Simulation summary

formula, space group, functional, result
tetragonal YZrRh₂, P4/mmm, DFT-r2SCAN, mean atomic volume 19 Å³ per atom
UNi2Sn, Fm-3m, DFT-r2SCAN, avg. Bader charge (U) 1.29 e; avg. Bader charge (Ni) -0.56 e; avg. Bader charge (Sn) -0.17 e
RbLiCaBr4, P21/m, r²SCAN+rVV10, conduction-band effective mass at 4° from the c axis 0.36 m0; conduction-band effective mass along b 0.39 m0; me* (4° from a*) 0.51 m0
cubic RhPtAgIn, F4̄3m, DFT-r2SCAN, CIE L* 78; color coordinate a* 0.00; CIELAB yellow-blue coordinate b* 1; CIELAB chroma 1